Al-terminated Al₃Ti(110) slab with Ge substituted at one Al site 5.4 Å below the surface by BEEF-vdW on rescaled rev-vdW-DF2 geometries (remark: the same calculation in rev-vdW-DF2 missed its lab check on pure metals) -> substitutional formation energy E_form (Ge supplied by solid germanium, Al removed to solid aluminum) 0.03 eV
Sb substituting for Ta in amorphous Ta₂N, mean over sites by r²SCAN (remark: not checked against measurements; a learned potential made the glass) -> substitution energy with bulk Sb and bulk Ta as reference states 2.37 eV